DFT results

Task: estimate the PBE result for NiCoSi2Ge2 (space group R-3m) (m/n superlattice, m = 4, n = 4) (remark: doubtful: it includes the strain energy of another functional's geometry).
Answer: formation energy -0.27 eV/atom